Calculations on K0.5Ag0.5NbO3/BaTiO3 on K0.5Ag0.5NbO3(001) with a dielectric-dependent hybrid with spin–orbit coupling (remark: this method failed a lab check: barrier for electrons) yield a CBO (second layer − the first layer) of 0.419 eV.